Calculated properties

ωB97M-V//r2SCAN+rVV10 gives the reaction [C2H5O]* + HfCl4 → Cl* + [C2H5O]HfCl3 at a full inhibitor layer of ethanol (bound by EtOH + OH* → C2H5O* + H2O; 5.4 per nm²) on amorphous Al2O3 with 7.2 OH per nm² (1.11 nm² cell) (remark: not checked against measurements; one patch of a glass that a learned potential made; the slab has a lower form) an E(separated products) − E(separated reactants) of -0.32 eV.
RPBE//rev-vdW-DF2 gives the reaction Al(CH3)Cl2* → Al(CH3)Cl* + Cl* on Rh(111) (remark: this method puts whole depositions too far uphill) a reaction energy with each species adsorbed separately of -0.10 eV.
r2SCAN+rVV10 predicts that the etch step *AlH + *H → AlH2(g) (the Al is an adatom, and takes H from the terrace) on Al(111) with 3.6 H per nm² on its terrace (1.10 nm² cell) (remark: not checked against measurements) has a reaction energy to the adsorbed products, before desorption of -0.72 eV.
r2SCAN+rVV10//rev-vdW-DF2 predicts that the reaction Ni(CH2CHCH2)(Cp)* → Ni(CH2CHCH2)* + (Cp)* on Ni/Si-terminated NiSi(010) (axes b < a < c) (remark: this method puts whole depositions too far uphill) has a reaction energy with each species adsorbed separately of -2.56 eV.
HSE06-D3(BJ)//r2SCAN+rVV10 predicts that the reaction F* + Hf(NMe2)4 → NMe2* + HfF(NMe2)3 (Hf(NMe2)4 = tetrakis(dimethylamido)hafnium) on a-Si₃N₄ with 4.3 F/nm² and 4.3 NH/nm² (cell footprint 1.16 nm²) (remark: not checked against measurements; its edge-sharing tetrahedra may be unusually reactive; one patch of a glass that a learned potential made; the gaseous product is hardly bound there; the slab has a lower form) has a reaction energy from the separated reactants to the adsorbed products of -0.58 eV.
r2SCAN+rVV10 gives the etch step *WO2 + *Cl → WO2Cl(g) (the W is an adatom, and takes Cl from the terrace) on W(110) with a terrace Cl coverage of 3.5 nm⁻² (simulation cell with a 1.13 nm² cross-section parallel to the surface) (remark: not checked against measurements; the open-shell product is less sure) an overall reaction energy to the desorbed products of 6.20 eV and an E_des of the gaseous product of 5.72 eV.
optB88-vdW//r2SCAN+rVV10 gives the reaction Si-H* + Ru(tmm)(CO)3 → Si-Ru(CO)3(tmm·H)* (Ru(tmm)(CO)3 = tricarbonyl(trimethylenemethane)ruthenium) on Si0.5Ge0.5(100)-(2×1), with one H on each dimer atom (1.22 nm² cell) (remark: not checked against measurements; one random arrangement of the alloy) a reaction energy from the separated reactants to the adsorbed products of -0.92 eV.
rev-vdW-DF2 predicts that the dissociation of adsorbed MoF₆ into adsorbed MoF₅ and F on Mo/N-terminated β-Mo₂N(001) (remark: this method puts whole depositions too far uphill) has a reaction energy with each species adsorbed separately of -2.26 eV.
optB88-vdW//rev-vdW-DF2 predicts that the reaction CH3NH* → CH2NH* + H* on Ru(10-11) (remark: not checked against measurements) has a reaction energy with each species adsorbed separately of -0.36 eV.
r2SCAN+rVV10 gives the reaction TiCl4 → TiCl3* + Cl* (with one of the surface's OH pulled off it and onto the Ti, so that the unit has no bond to the surface) on Cu₂O(100) with 5.6 bridging OH/nm² (model of native copper oxide) (cell footprint 1.43 nm²) (remark: not checked against measurements; a product has no bond to the surface, and might desorb) a reaction energy from the separated reactants to the adsorbed products of -1.66 eV.
optB88-vdW//r2SCAN+rVV10 predicts that the reaction Ru(tmm)(CO)3 → Ru(tmm)(CO)2* + CO (Ru(tmm)(CO)3 = tricarbonyl(trimethylenemethane)ruthenium) at a full inhibitor layer of acetylacetone (enol) (bound by Hacac + OH* → C5H7O2* + H2O; 2.8 per nm²) on wz-CoO(0001) with 5.7 bridging OH nm⁻², as a model of the native oxide on cobalt (cell footprint 1.40 nm²) (remark: not checked against measurements; this method nearly closes the oxide's gap) has a reaction energy from the separated reactants to the adsorbed products of 1.20 eV and an E(separated products) − E(separated reactants) of 1.38 eV.
optB88-vdW//rev-vdW-DF2 gives the elementary step cyclo[C(CHCH₂)CHCHCHCHCH]* → cyclo[C(CHCH)CHCHCHCHCH]* + H* on the Mo(111) surface (remark: not checked against measurements) a reaction energy with each species adsorbed separately of 0.05 eV.
r2SCAN+rVV10 predicts that the reaction [CH3S]* + Ru(EtCp)2 → EtCp* + [CH3S]Ru(EtCp) (Ru(EtCp)2 = bis(ethylcyclopentadienyl)ruthenium) at a full inhibitor layer of methanethiol (bound by MeSH → CH3S* + ½ H2; 6.2 per nm²), less one molecule per cell, on pristine TiN(100) (cell footprint 1.78 nm²) (remark: not checked against measurements) has an E(separated products) − E(separated reactants) of 3.93 eV.
optB88-vdW//rev-vdW-DF2 gives CH₂CO(ads) → CHCO(ads) + H(ads) on the Ir(111) surface (remark: not checked against measurements) a reaction energy with each species adsorbed separately of -0.22 eV.
optB88-vdW//rev-vdW-DF2 predicts that the dissociation of adsorbed CH₃CH(CH₃)NCCH₃ into adsorbed CH₃CH(CH₃)NCCH₂ and H on the Al/Ni-terminated NiAl(110) surface (remark: not checked against measurements) has a reaction energy with each species adsorbed separately of 0.41 eV.
RPBE//rev-vdW-DF2 predicts that the reaction Al(N(CH3)2)(Cp)* → Al(Cp)* + N(CH3)2* on Al-terminated Al3Ti(110) (remark: this method puts whole depositions too far uphill) has a reaction energy with each species adsorbed separately of -0.04 eV.
r2SCAN+rVV10//rev-vdW-DF2 gives the reaction CH3NH* → CH3N* + H* on Si-terminated TiSi(210) (axes b < c < a) (remark: not checked against measurements) a reaction energy with each species adsorbed separately of -0.51 eV.
optB88-vdW//r2SCAN+rVV10 predicts that the reaction O-H* + Ru(cymene)(chd) → O-Ru(chd)(cymene·H)* (Ru(cymene)(chd) = (1,3-cyclohexadiene)(p-cymene)ruthenium) at a full inhibitor layer of acetic acid (bound by AcOH + OH* → C2H3O2* + H2O; 0.7 per nm²) on methyl-terminated amorphous SiO₂ with residual OH (2.8 Si-CH₃ and 1.4 OH per nm²), a model of SiOCH (cell footprint 1.45 nm²) (remark: not checked against measurements; one patch of a glass that a learned potential made; the slab may have a lower form) has a reaction energy from the separated reactants to the adsorbed products of 0.21 eV.
RPBE//rev-vdW-DF2 predicts that CH₃O(ads) → HCHO(ads) + H(ads) on the Cu(111) surface (remark: not checked against measurements) has a reaction energy with each species adsorbed separately of 1.01 eV.
r2SCAN+rVV10 gives the reaction C6H11O* + H2O → C6H12O + OH* at a full inhibitor layer of 3-hexyne (bound by hexyne + H* → C6H11*; 3.0 per nm²) on hydroxylated m-ZrO₂(1̄11) with 4.5 × 10¹⁴ bridging OH/cm² (cell footprint 1.33 nm²) (remark: this method missed its lab check on layers' densities and losses) a reaction energy from the separated reactants to the adsorbed products of -0.23 eV, an E(separated products) − E(separated reactants) of 0.74 eV, an overall reaction energy, separated reactants to separated products (annealed surface) of 0.54 eV and a by-product desorption energy of 0.97 eV.
RPBE//rev-vdW-DF2 predicts that the reaction Al(C2H5)2(Cp)* → Al(C2H5)(Cp)* + C2H5* on Al/Sc-terminated Al3Sc(111) (remark: this method puts whole depositions too far uphill) has a reaction energy with each species adsorbed separately of -0.43 eV.
r2SCAN+rVV10//rev-vdW-DF2 gives the reaction cyclo[CH(SiH3)CHCHCHCH]* → (Cp)* + SiH3* on Si/Ti-terminated C54-TiSi2(131) (axes a < b < c) (remark: not checked against measurements) a reaction energy with each species adsorbed separately of -1.32 eV.
rev-vdW-DF2 predicts that the reaction Al(CH3CH(CH2)CH3)3* + CuCl* → Al(CH3CH(CH2)CH3)3Cl* + Cu* on Al-terminated θ-CuAl2(001) (remark: this method puts whole depositions too far uphill; the surface itself rearranges) has a reaction energy with each species adsorbed separately of -0.07 eV.
optB88-vdW//rev-vdW-DF2 gives the surface reaction SiFI₃* → SiFI₂* + I* on the Si-terminated MnP-type RhSi(011) surface (axes b < a < c) (remark: not checked against measurements) a reaction energy with each species adsorbed separately of -1.53 eV.